With HSE06, we obtain for MgCdTe2 (space group Pmmn) (4 + 4 superlattice) a calculated band gap of 0.00 eV. With HSE06, we obtain for YCo2Ge (space group Cmcm) a calculated band gap of 0.00 eV. With optB86b-vdW, we obtain for Pd2AuZn (space group No. 123) (remark: doubtful: it includes the strain energy of another functional's geometry) an energy of formation of -0.33 eV per atom. With r2SCAN+D3(BJ), we obtain for CdI2-type VTe2 a net moment of 0.42 μB per atom.